Simulation summary

ClF3 adsorbed on Si(111), with one Cl on each top Si atom, coverage 0.87 per nm², intact by r2SCAN+rVV10 (remark: not checked against measurements; at best metastable, as a reacted form is lower in r2SCAN+rVV10) => adsorption energy (negative if bound) -0.24 eV
SiH3CH3 on Co/Si-terminated CoSi(100) with 20.5 preadsorbed Co atoms/nm², slab area 1.17 × 10⁻¹⁴ cm² per cell by rev-vdW-DF2 (remark: this method missed its lab check on clean surfaces; a pose with a barely broken bond is lower; an adsorbed state may be short-lived; it may split as it lands) => adsorption energy (negative if bound) -1.80 eV
HBr adsorbed on AlN(10-10), with one F on each top Al and one H on each top N, coverage 1.08 per nm², intact by r2SCAN+rVV10 (remark: not checked against measurements) => adsorption energy (negative if bound) -0.44 eV
CH3OH on the hfac-covered Ir(211) surface (1.6 hfac nm⁻²), 1.82 nm² cell, hfac: hexafluoroacetylacetonate by r2SCAN+rVV10//rev-vdW-DF2 (remark: the same calculation in rev-vdW-DF2 missed its lab check on clean surfaces) => adsorption energy (negative if bound) -1.76 eV
hexafluoroacetylacetone (enol) adsorbed on fluorinated bixbyite In2O3(111), with 3.4 bridging F per nm², molecular adsorbate, areal density 0.56 nm⁻² by HSE06-D3//r2SCAN+rVV10 (remark: not checked against measurements; at best metastable, as a reacted form is lower in r2SCAN+rVV10; a bond of the surface opens) => adsorption energy (negative if bound) -1.47 eV
Ni(dmap)2 adsorbed on Ni/Si-terminated NiSi(010) (axes b < a < c), dmap: 1-dimethylamino-2-propoxide by r2SCAN+rVV10//rev-vdW-DF2 (remark: the same calculation in rev-vdW-DF2 missed its lab check; some starts fell apart, so it may be short-lived) => adsorption energy (negative if bound) -4.00 eV, formation energy (against Ni(s), CH4(g), H2O(g), NH3(g) and H2(g)) 6.82 eV
NO on Mo(110) with 4.5 preadsorbed N(CH3)2 per nm², slab area 1.12 × 10⁻¹⁴ cm² per cell by optB88-vdW//rev-vdW-DF2 (remark: the same calculation in rev-vdW-DF2 missed its lab check on clean surfaces; the layer rearranges into a higher form than its reference, and a lower one may exist) => adsorption energy (negative if bound) -3.44 eV, change in adsorption energy from the clean surface (positive if weaker) 0.36 eV
HI adsorbed on Ru(0001) precovered with 1.9 (Cp) per nm², 1.59 nm² cell by rev-vdW-DF2 (remark: this method missed its lab check on clean surfaces) => adsorption energy (negative if bound) -0.72 eV
HCl on Cl-precovered (3.1 Cl/nm²) Ru/Si-terminated CsCl-type RuSi(110), slab area 0.97 × 10⁻¹⁴ cm² per cell by rev-vdW-DF2 (remark: this method missed its lab check on clean surfaces; an adsorbed state may be short-lived) => adsorption energy (negative if bound) -0.23 eV, change in adsorption energy from the clean surface (positive if weaker) 0.02 eV
AlCpCl2 adsorbed on Al/Ru-terminated RuAl(110) by RPBE//rev-vdW-DF2 (remark: the same calculation in rev-vdW-DF2 missed its lab check; an adsorbate's ring lies on the surface, and has nearly left its metal) => adsorption energy (negative if bound) -1.51 eV, formation energy (against Al(s), CH4(g), HCl(g) and H2(g)) 2.91 eV
CoCp2 adsorbed on fluorinated rutile TiO2(110), with 5.2 terminal F and 5.2 bridging F per nm², molecular adsorbate, areal density 0.87 nm⁻² by r2SCAN+rVV10 (remark: not checked against measurements; a self-trapped state could be lower; the gap nearly closes, so it's sensitive to the cell and method; depends on the slab's thickness; the surface is metastable, as it has a lower form) => adsorption energy (negative if bound) -2.77 eV
hexafluorobutadiene adsorbed on bare In0.5Ga0.5As(110), molecular adsorbate, areal density 0.69 nm⁻² by r2SCAN+rVV10 (remark: this method missed its lab check; the alloy is an ordered stand-in) => adsorption energy (negative if bound) -1.26 eV
N2O on fluorinated r-SnO2(110) with terminal and bridging F densities of 4.7 and 4.7 nm⁻², molecular adsorbate, areal density 0.78 nm⁻² by r2SCAN+rVV10 (remark: not checked against measurements; depends on the slab's thickness) => adsorption energy (negative if bound) -0.30 eV
CH2CCHNCH2 adsorbed on Al/Cu-terminated θ-CuAl2(101) by RPBE//rev-vdW-DF2 (remark: the same calculation in rev-vdW-DF2 missed its lab check) => adsorption energy (negative if bound) -1.44 eV, formation energy (against CH4(g), NH3(g) and H2(g)) 6.45 eV
NO-adsorbed slab of hydroxylated β-Ga2O3(010) with 5.8 terminal OH and 5.8 bridging OH per nm², molecular adsorbate, areal density 0.73 nm⁻² by r2SCAN+rVV10 (remark: not checked against measurements) => adsorption energy (negative if bound) -0.37 eV
F atom adsorbed on Rh(111) at a Zn precoverage of 11.9 nm⁻², slab area 1.01 × 10⁻¹⁴ cm² per cell by RPBE//rev-vdW-DF2 (remark: the same calculation in rev-vdW-DF2 missed its lab check on clean surfaces; the surface itself rearranges; the layer rearranges into a higher form than its reference, and a lower one may exist) => adsorption energy (negative if bound) -4.21 eV, change in adsorption energy from the clean surface (positive if weaker) -0.98 eV
aniline adsorbed on fluorinated hexagonal La2O3(0001), with 15.0 F per nm², molecular adsorbate, areal density 0.83 nm⁻² by ωB97M-V//r2SCAN+rVV10 (remark: not checked against measurements; one of several forms of this termination; the surface is metastable, as it has a lower form) => adsorption energy (negative if bound) -1.27 eV
Ni(CO)4 on Si-precovered (13.4 nm⁻²) Ni-terminated δ-Ni2Si(100), b<a<c, slab area 1.05 × 10⁻¹⁴ cm² per cell by rev-vdW-DF2 (remark: this method missed its lab check on clean surfaces; the surface itself rearranges) => adsorption energy (negative if bound) -1.10 eV
Sn(NMe2)4 adsorbed on bare β-Si3N4(0001), molecular adsorbate, areal density 0.67 nm⁻² by HSE06-D3//r2SCAN+rVV10 (remark: not checked against measurements; the surface is metastable, as it has a lower form) => adsorption energy (negative if bound) -6.05 eV
Cl* on Si-terminated NiSi2(111) with CH3* preadsorbed at a coverage of 5.2 nm⁻², slab area 1.15 × 10⁻¹⁴ cm² per cell by RPBE//rev-vdW-DF2 (remark: the same calculation in rev-vdW-DF2 missed its lab check on clean surfaces) => adsorption energy (negative if bound) -3.05 eV, change in adsorption energy from the clean surface (positive if weaker) 0.16 eV
AlH3(N(CH3)3) adsorbed on Al-terminated Al3Ti(110) precovered with 3.6 N(CH3)2 per nm², slab area 1.4 × 10⁻¹⁴ cm² per cell by rev-vdW-DF2 (remark: this method missed its lab check on clean surfaces; an adsorbed state may be short-lived; it may split as it lands) => adsorption energy (negative if bound) -0.53 eV
SiH3Cl adsorbed on Si-terminated PtSi(011) (axes b < a < c) precovered with 6.3 Cl per nm², 1.58 nm² cell by optB88-vdW//rev-vdW-DF2 (remark: the same calculation in rev-vdW-DF2 missed its lab check on clean surfaces) => adsorption energy (negative if bound) -0.36 eV, change in adsorption energy from the clean surface (positive if weaker) 0.03 eV
RuO4 on suspended monolayer hexagonal BN, molecular adsorbate, areal density 0.74 nm⁻² by r2SCAN+rVV10 (remark: not checked against measurements) => adsorption energy (negative if bound) -0.36 eV
Sn(NMe2)4 adsorbed on bare GaAs(110), coverage 0.74 per nm², intact by r2SCAN+rVV10 (remark: this method missed its lab check; partly dissociated, with a bond stretched by over 18%) => adsorption energy (negative if bound) -2.28 eV